{"compound": "CaZrO3", "space_group": "Cmcm", "method": "DFT (PBEsol)", "K_0 [GPa]": 145, "experiment": "CaZrO3 (GdFeO3-type perovskite, Pnma): bulk modulus = 154 GPa (isothermal, from high-pressure compression)"}
{"compound": "CrMnSb2O8", "space_group": "Cmmm, no. 65", "system": "neutral Cr antisite on the Sb site, 24-atom cell, chemical potentials of the pure elements", "method": "HSE06 hybrid DFT", "remark": "not the ground state; doubtful: it includes the strain energy of another functional's geometry", "formation energy [eV]": 0.31}
{"compound": "Ta2WSi2", "space_group": "P4/mbm", "method": "MACE-MPA-0 (machine-learned potential)", "remark": "without LO-TO splitting", "highest phonon wavenumber at q = 0 (without LO–TO splitting) [cm⁻¹]": 468}
{"compound": "HfZrTaS6", "space_group": "Cm", "system": "sheet, 1 layer", "method": "TASK", "remark": "doubtful", "vacuum work function [eV]": 5.05}
{"compound": "TaW6", "space_group": "I4/mmm", "method": "r2SCAN-L", "remark": "doubtful: it includes the strain energy of another functional's geometry", "formation energy [eV per atom]": -0.06}
{"compound": "Fe2Co5Ni3", "space_group": "P3m1, no. 156", "method": "HSE06 hybrid DFT", "remark": "doubtful: it includes the strain energy of another functional's geometry", "formation energy [eV per atom]": 0.03}
{"compound": "Gd2O3", "system": "(11-20) film, about 7 Å thick, with Ga for the outermost Gd", "method": "r2SCAN meta-GGA", "ionization energy [eV]": 6.72}
{"compound": "OsGa2", "space_group": "Fddd", "system": "(001) surface, 8.7 Å film", "method": "HSE06 hybrid DFT", "calculated bandgap [eV]": 0.00}